DFT results

r²SCAN run on Co1 Ge2 Sm2 in C2/m finished: shear modulus = 53.7 GPa, Young's modulus = 132 GPa, Poisson ratio = 0.23, density = 8.00 g/cm³, hydrostatic bulk modulus = 81.6 GPa, universal anisotropy index = 0.30
r²SCAN run on Al2 Ga1 Ge2 Ir1 Sc3 in Amm2 finished: mean interband ε2 from 800 to 2500 nm = 13
r²SCAN run on Pd1 Sn3 Y1 in I4mm finished: states at Fermi level with spin-orbit coupling = 0.27 per eV per atom
r2SCAN+rVV10 run on Cd1 Ge1 I6 Rb2 in R-3 finished: quadrupole coupling size (I) = 704 MHz, highest NQR line (I) = 211 MHz
r²SCAN run on As1 P3 S2 Y6 in C2/m finished: permittivity at 633 nm (ε1) = 6.1, permittivity at 633 nm (ε2) = 3.0
r²SCAN run on Ca3 Ga4 Sc1 in P4/mmm finished: energy of formation = -0.52 eV/atom
r²SCAN run on Ru2 Sc1 Ti1 in P4/mmm finished: absorption of a small sphere in water (400 to 700 nm) = 8.5 μm²/μm³, absorption of a small sphere in water (700 to 1350 nm) = 6.5 μm²/μm³
r2SCAN+U run on gamma-sodium ferrite finished: elastic constant (C11) = 75.3 GPa, elastic constant (C12) = 57.9 GPa, elastic constant (C13) = 75.9 GPa, elastic constant (C33) = 136 GPa, elastic constant (C44) = 37.6 GPa, elastic constant (C66) = 31.7 GPa
r²SCAN run on Cm4SiS3 in I4/mmm finished: plasma frequency = 3.11 eV, rms Fermi velocity = 4.85 ×10⁵ m/s, resistivity times mean free path = 26.4 ×10⁻¹⁶ Ω m², lowest plasma frequency = 3.10 eV, highest plasma frequency = 3.12 eV, resistivity times mean free path along best axis = 24.6 ×10⁻¹⁶ Ω m²
r2SCAN shifted to the HSE06 gap with spin–orbit coupling run on Sr2HgSbP in Cmc21 finished: calculated onset above band gap = 0.14 eV, onset of direct absorption at 10 per μm = 1.85 eV, direct absorption at 589 nm = 13 per μm, efficiency of an ideal solar cell 0.5 μm thick by direct absorption = 13.3 %
r²SCAN run on Al4 Co3 Ti8 in P-4m2 finished: mean Bader charge (Ti) = 0.73 e, mean Bader charge (Co) = -2.10 e, mean Bader charge (Al) = 0.11 e
r²SCAN run on Y12Co6Si in Im-3 finished: site moments (Y) = -0.13 μB, site moments (Co) = 0.95 μB
r²SCAN run on O6 Os1 Pb1 Tl2 in R-3 finished: hole mass (in the ab plane) = 0.35 m_e, hole mass (along c) = 0.45 m_e
r²SCAN run on Ba2 O6 Sb1 Sc1 in Fm-3m finished: mean electron mass = 0.60 m_e
r²SCAN run on Al1 Na1 Si1 in P4/nmm finished: interband ε2 (0.5 eV) = 0.97, interband ε2 (0.75 eV) = 3.0, interband ε2 (1 eV) = 1.8, interband ε2 (1.25 eV) = 2.0, interband ε2 (1.5 eV) = 2.2, interband ε2 (2 eV) = 3.1
r2SCAN+U run on Br6 Mg1 Na1 Np1 in P-31c finished: mean Bader charge (Na) = 0.89 e, mean Bader charge (Mg) = 1.72 e, mean Bader charge (Np) = 2.01 e, mean Bader charge (Br) = -0.77 e